Computed values

ωB97X-D3(BJ) gives gaseous Ni(NH3)⁺ (doublet, cation of: amminenickel) a zero-point energy of 1.055 eV, a lowest harmonic wavenumber of 393 cm-1 and a highest harmonic wavenumber of 3567 cm-1.